{"compound": "Kr", "space_group": "Fm3̄m", "system": "+1% equibiaxial strain in (111)", "experimental value": "unstrained Kr (solid, Fm-3m): band gap 11.6 eV (single crystal)", "method": "mBEEF", "computed lowest direct bandgap [eV]": 7.830}